{"compound": "monoclinic ZrO2", "space_group": "P21/c, No. 14", "system": "Nb_Zr-F_O, charge +1, spin 1/2, on the O site with 3 Zr at a mean 2.09 Å, about C1 symmetry, nucleus: Nb with 6 O at 1.99 to 2.22 Å and 1 F at 2.23 Å, part of the defect and with the most spin", "method": "PBEsol on HSE06 geometries", "remark": "transition-metal guests' couplings missed their lab check; the orbital term is left out, and may be large", "anisotropic hyperfine constant b of ⁹³Nb (A∥ = a + 2b) [MHz]": -98.2}